According to r²SCAN+rVV10, one CO molecule in amorphous SiBCN with 8% H (modelled as Si28B24N54C8H10) (at one cell's bottleneck, in a ring of 7 Si, 2 B and 9 N atoms, centred 1.65 Å from the nearest atom of the undisturbed glass, closest contact C to H 1.93 Å) (remark: not checked against measurements; the glass is a bond-switching model; for the intact gas, which may also react with the glass) has a permeation energy barrier ΔE_perm (top of the easiest pathway through the glass, with the free gas as zero) of 0.54 eV, an activation energy for diffusion, from the most stable site to the top of the easiest path through the glass of 0.99 eV and a ZPE correction to the permeation barrier of 0.05 eV.